DFT results

## reaction acac* → CH3C(CH)O* + CH3CO* on Al/Rh-terminated RhAl(110), acac: acetylacetonate
optB88-vdW//rev-vdW-DF2 results
remark: the same calculation in rev-vdW-DF2 missed its lab check
forward activation barrier from the adsorbed reactant: 0.62 eV

## gas-phase dissociative electron attachment e⁻ + TeMe(SiH3) → TeMe + SiH3⁻
PBE0-D3(BJ)//ωB97X-D3(BJ) results
remark: not checked against measurements
0 K thermochemical threshold energy: 1.27 eV

## a-In-Zn-O (cation ratio In:Zn = 1:1), In atom (bonded to 5 O and 1 H; to 6 O without the defect; 2.44 Å from the defect) at an O vacancy holding one H (charge +1; as H on metal; the missing O was bonded to 3 In and 1 Zn; nearest metals In at 2.0 Å, In at 2.3 Å, In at 2.5 Å, Zn at 2.6 Å and Zn at 2.6 Å)
HSE06 on r2SCAN geometries results
remark: such values missed their lab check, which had only other elements; a learned potential made the glass
¹¹⁵In nuclear quadrupole coupling constant (C_Q): -376 MHz

## Ru in P6₃/mmc, freestanding 0.7 nm (101̄0) film, 6 atomic planes, Ru termination top and bottom with bulk-truncated d_12 = 0.78 Å, ordered N adsorption on the top side, coverage 8.7 atoms/nm², 300 K, I ∥ [12̄10]
r²SCAN results
remark: not checked against measurements; magnetic here, unlike the bulk, perhaps spuriously; functionals differ widely on its moments
ballistic conductance per unit width for a Fermi level shift of -0.2 eV: 10.5 G₀/nm
ballistic conductance per unit width for a Fermi level shift of -0.1 eV: 11.0 G₀/nm
ballistic conductance per unit width for a Fermi level shift of +0.1 eV: 11.4 G₀/nm
ballistic conductance per unit width for a Fermi level shift of +0.2 eV: 11.6 G₀/nm

## free-standing 2H-MoSe₂ monolayer containing O_Se next to V_Se in the opposite Se sublayer
HSE results
remark: such sites, shapes and spins missed their lab check
total spin magnetisation (q = -1): 1 μ_B
minimum O–Mo distance for defect charge -1: 2.03 Å
q_Bader(O), charge state -1: -1.12 e

## gas-phase dissociation GaMe2(OiPr)⁺ → GaMe2 + OiPr⁺ (rearranged)
ωB97M-V//ωB97X-D3(BJ) results
remark: not checked against measurements
D(0 K): 1.07 eV

## rutile TiO₂ with 1 Ti replaced by Al and 1 interstitial hydrogen in a supercell of 8 formula units, most stable candidate in the search, (101) layer of P1 symmetry locked in plane to the SnO₂ lattice, rutile prototype axes
GGA-PBEsol results
remark: not checked against measurements; for one orientation of the dopants; the cell is polar, so this may be a frozen ferroelectric's response; undoped rutile TiO2 comes out much too soft; includes local shifts around the defects
ionic polarization P_ion (nominal charges): 24.2 μC cm⁻²

## oxygen vacancy in amorphous gallium–zinc oxide (Ga:Zn atomic ratio 1:5), 150-atom model no. 6
HSE06 (relaxed in HSE06) results
remark: a learned potential made the glass; not checked against measurements; corrected for the glass's own relaxation
migration energy for long-range transport measured from the global-minimum site, charge state +2: 1.30 eV

## reaction Rh(acac)(CO)2* → Rh(CH3C(O)CHC(CH2)O)(CO)2* + H* on Rh(111), acac: acetylacetonate
RPBE//rev-vdW-DF2 results
forward activation barrier from the adsorbed reactant: 0.42 eV
transition-state energy referenced to the vapor-phase reactant: -0.25 eV

## the gas-phase reaction CuH → Cu + H
PBE0-D3(BJ) results
Cu-L bond length in the reactant (L = leaving ligand, bound through H): 1.461 Å
total bond order to the leaving ligand (Wiberg-Mayer analysis): 0.94
relaxed force constant of the bond that breaks: 223 N/m
net Bader charge on the leaving group in the reactant: -0.21 e
D_e to unrelaxed fragments: 261 kJ mol⁻¹

## monoclinic (P21/c) HfO2 with Gd on 12.5% of the cation sites, Ti on 6.25% of the cation sites and compensating vacancies on 3.12% of the O sites, stress-free, one quasi-random Hf26Gd4Ti2O62 cell
DFT-LDA results
remark: not checked against measurements
one third of the trace of the optical dielectric tensor: 4.99

## gaseous SeCl(NHMe), name: chloro(methylamido)selenium
ωB97X-D3(BJ) results
net Hirshfeld charge on the Se atom: 0.16 e
net Hirshfeld charge on the Cl atom: -0.17 e
Hirshfeld charge on the methylamido ligand: 0.01 e

## W₂C in P3̄1m, Ni diffusing interstitially
HSE06 on r2SCAN geometries results
remark: not checked against measurements; a hybrid on so coarse a k-mesh is unreliable in a metal
barrier to migration parallel to the (001) plane: 2.09 eV

## V adatom on the Al termination of DO22 Al₃V(101), unreconstructed surface, lowest-energy termination
r2SCAN + transition-state theory with r2SCAN vibrations results
remark: this method missed its lab check on pure metals' adatoms; its lowest form is V on Al's site plus Al adatom; uses lower magnetic states in which it wasn't relaxed; this ideal face wouldn't be stable in equilibrium
log₁₀(D_∥ / cm² s⁻¹) of the defect at 300 °C, parallel to [010]: -14.9
log10 of the surface diffusion coefficient for mass transport times layer thickness, δD_s in cm³/s, at 100 °C along [010] for the stoichiometric crystal: -32.4
log10 of the surface diffusion coefficient for mass transport times layer thickness, δD_s in cm³/s, at 300 °C along [010] for the stoichiometric crystal: -24.7
log10 of the surface diffusion coefficient for mass transport times layer thickness, δD_s in cm³/s, at 400 °C along [010] for the stoichiometric crystal: -22.5

## beta-Si₃N₄ in P6₃/m, Y at the Si position, charge -2, spin 1/2, about Cs symmetry, nucleus: Y with 5 N at 2.11 to 2.75 Å, part of the defect and with the most spin
r2SCAN on HSE06 geometries results
remark: this charge is never the stable one
spin-up minus spin-down electron count in the atom's Voronoi cell: 0.229 electrons

## reaction Al(CH3)2(Cp)* → Al(CH3)2* + (Cp)* on Al/Ni-terminated NiAl(110)
r2SCAN+rVV10//rev-vdW-DF2 results
remark: the same calculation in rev-vdW-DF2 missed its lab check; no saddle was found on the path
E_max(proposed path) − E(adsorbed reactant): 0.10 eV
highest energy on the proposed pathway, relative to the vapor-phase reactant: -1.54 eV

## the reaction CH2N* → CH2* + N* on Al/Ir-terminated IrAl(110)
rev-vdW-DF2 results
C-N separation at the saddle point for the dissociating bond: 2.17 Å
magnitude of the TS imaginary frequency with the slab atoms held fixed: 306 cm-1
net Bader charge of the adsorbate at the transition state: -1.61 e
ZPE(TS) − ZPE(reactant state): -0.10 eV

## 4H-SiC (P63mc) with As on 1.56% of the Si sites (7.6×10²⁰ cm⁻³), periodic array of neutral dopants, site beside 4 C (quasi-cubic), at the undoped r2SCAN lattice, site symmetry 3m, no spin-orbit coupling
LAK on r2SCAN geometries results
remark: not checked against measurements; another form is close in energy, and other methods may prefer it
free-electron-to-donor ratio n/N_D: 1

## zb-AlN:Ca,V with Ca on 8.33% and V on 4.17% of cation sites, σ = 0, single SQS configuration, Al₄₂Ca₄V₂N₄₈
HSE06 on r2SCAN+rVV10 geometries results
remark: not checked against measurements
VBM position with the wurtzite VBM as zero, anion-aligned: 0.49 eV
ΔE_c relative to wurtzite (anion-aligned): -0.37 eV

## monoclinic HfO2(010) between W(110) electrodes, W atom (bonded to 2 O at 2.10 to 2.14 Å and 6 W at 2.66 to 3.29 Å; in the electrode's outer plane) in a stack
PBEsol ΔSCF on r2SCAN geometries results
remark: atoms' shifts narrowly missed their lab check; one small model of the interface
XPS binding energy of W 4f7/2 with respect to the Fermi level, calibrated to a single experimental line: 31.58 eV
W 4f binding energy shift relative to the average peak position in the electrode interior: 0.49 eV
initial-state W 4f binding-energy shift with respect to the average line position in the electrode interior: 0.63 eV
final-state component of the W 4f CLS (vs. mean line in the electrode interior): -0.14 eV

## D019 Al3Y in P63/mmc
TASK results
remark: not checked against measurements
A_FS (sum of spin-up and spin-down): 17.3 Å⁻²
v_F (Fermi-surface average): 7.71 ×10⁵ m/s
N(E_F): 0.300 states/(eV atom)

## rutile GeO₂ in P4₂/mnm, Al at the Ge position, direction-averaged, defect charge -1, carrier-phonon scattering not included
HSE06 (partly with r2SCAN force constants) + T-matrix and Boltzmann transport results
remark: the same calculation in r2SCAN missed its lab check on dopants that give free carriers; the defect's scattering is probably a little low
defect concentration for a 10% reduction in lattice thermal conductivity at 300 K: 1.6e+20 per cm³

## GaAs (F-43m) with Si on 6.25% of the Ga sites (1.4×10²¹ cm⁻³), periodic array of neutral dopants, at the undoped r2SCAN lattice, no spin-orbit coupling
r²SCAN results
remark: the same calculation in HSE06 missed its lab check; the sampled k-points may miss some valleys
blue shift of the absorption edge of the undoped host at the same electron concentration in jellium: 0.943 eV
electron optical effective mass (undoped host, same electron concentration, jellium background): 0.233 mₑ
unscreened plasma frequency of the undoped host with the same number of electrons in a jellium background: 2.85 eV

## dissociative electron attachment to gas-phase SiH(NH₂)₃ forming NH₂⁻ and SiH(NH₂)₂
PBE0-D3(BJ)//ωB97X-D3(BJ) results
remark: not checked against measurements
0 K thermochemical threshold energy: 3.99 eV

## Si dangling bond back-bonded to three Si atoms near the interface of a Si(001)/SiO₂/HfO₂ stack, 0.6 Å into the Si from interface 1, the upper (001) face of Si against SiO2, Fermi level at the VBM of Si, against H2 molecules
r²SCAN results
remark: one site in one model; not checked against measurements
ΔE_f (q = +1) from the H-terminated site: 1.27 eV
ΔE_f (q = 0) from the H-terminated site: 1.12 eV
ΔE_f (q = -1) from the H-terminated site: 1.69 eV

## amorphous In-Ga-Zn oxide (In:Ga:Zn = 2:2:1), O atom (bonded to 1 In and 2 Ga at 1.84 to 2.27 Å), defect-free, quenched sample 6
LAK on r2SCAN geometries results
remark: such values missed their lab check; a learned potential made the glass
C_Q(¹⁷O): 5.01 MHz

## additional aluminum atom in the amorphous MgAl₂O₄ matrix, in charge state +1, E_F = (E_VBM + E_CBM)/2, averaged over the most favourable site per cell
PBEsol on r2SCAN geometries results
remark: not checked against measurements; a learned potential made the glass
solution energy with respect to elemental bulk Al: 0.44 eV
E_sol (ref. free Al atom): -3.37 eV

## InGaZnO₄ (amorphous, quench rate = 3 K/ps), Ga atom (neighbours O at 1.87, 1.88 and 1.97 Å; nearest metal Zn at 3.06 Å; 1.84 Å from the defect) with the most spin in its sphere at an O vacancy (charge +1; the missing O was bonded to 1 In, 1 Ga and 2 Zn; nearest metals Ga at 1.8 Å, Zn at 1.9 Å, In at 2.5 Å, Zn at 2.8 Å and Ga at 3.6 Å)
HSE06 on r2SCAN geometries results
remark: not checked against measurements; a learned potential made the glass; it may ionize in a larger cell; this method's Ga and In couplings were 30 to 70% too small in two measured radicals; the isotropic part lacks core polarization; this form is never the stable one in HSE06
A_iso(⁶⁹Ga): 2596 MHz
principal ⁶⁹Ga hyperfine coupling constant of smallest magnitude: 2537 MHz
intermediate-magnitude ⁶⁹Ga A-tensor principal component: 2539 MHz
principal ⁶⁹Ga hyperfine coupling constant of largest magnitude: 2712 MHz

## monoclinic HfO2 in P21/c, As on O's site, in its lowest form at each charge
HSE results
remark: not checked against measurements
hydrostatic strain-induced shift in formation energy for charge state q = +1 at ΔV/V = -1.5%, with E_F at the valence band maximum: 170 meV
hydrostatic strain-induced shift in formation energy for charge state q = +1 at ΔV/V = +1.5%, with E_F at the valence band maximum: -184 meV
change in defect formation energy at -2% biaxial strain in the (001) plane for charge state +1, with the Fermi level at the VBM: 598 meV
change in defect formation energy at +2% biaxial strain in the (001) plane for charge state +1, with the Fermi level at the VBM: -614 meV
change in defect formation energy at -1% strain under uniaxial stress along [100], charge state +1, Fermi level at the VBM: 57 meV
change in defect formation energy at +1% strain under uniaxial stress along [100], charge state +1, Fermi level at the VBM: -65 meV

## the gas-phase reaction Hf(N(CH3)2)3Cp + SiH3NHSiH3 → Hf(N(SiH3)2)(N(CH3)2)3 + CpH, second reactant: a molecular model of an imide bridge; surface modeled: silicon nitride
ωB97M-V//ωB97X-D3(BJ) results
remark: not checked against measurements
Δ‡H at 298 K (singlet PES, referenced to separated reactants): 100.1 kJ mol⁻¹

## benzene adsorbed on 4H-SiC(0001), with one OH on each top Si atom, molecular adsorption, coverage 1.02 nm⁻²
r2SCAN+rVV10 results
remark: an idealized termination
d_min(C_ads···H_surf), nonbonded: 2.58 Å

## Ba-substituted polar orthorhombic Hf₀.₅Zr₀.₅O₂ with Ba on 3.12% of cation sites and 1.56% of the O sites vacant to compensate it, (111) film, -2% biaxial strain, one Zr₁₆Hf₁₅BaO₆₃ SQS
r2SCAN+rVV10 results
mean q_B(Ba): 1.52 e
mean q_B(Hf): 2.72 e
mean q_B(Zr): 2.68 e
mean q_B(O): -1.35 e